Calculated properties

DFT-LDA run on tetragonal BaIr2P2 (#139) finished: DOS within ~0.4 eV of EF = 0.460 states/eV per atom
DFT-LDA run on WMo2ReS8, sheet (remark: doubtful) finished: DOS within ~0.4 eV of EF = 0.354 states/eV per atom
r2SCAN meta-GGA run on rhombohedral BaPb3 (#166) finished: DOS within ~0.4 eV of EF = 0.468 states/eV per atom
DFT (PBEsol) run on trigonal CoFe (#156) finished: DOS within ~0.4 eV of EF = 1.412 states/eV per atom, DOS spin polarization near EF = -9.16 %, largest atomic spin magnetic moment = 2.177 μ_B [measured: Fe0.5Co0.5 (B2, Pm-3m): ordered moment 3 μB (for Fe, ordered alloy, approximate value, polarised neutron diffraction)]